Simulation summary

1. HfZrIr3W (R3m): PBEsol bulk modulus 263 GPa
2. BrClI₂Zr (#5): PET-OMat-S+D3(BJ) (machine-learned potential) bulk modulus 10 GPa
3. IrIn2 (Fm-3m): r²SCAN bulk modulus 120 GPa
4. CaO₈Zn₇ (#156): PBEsol bulk modulus 133 GPa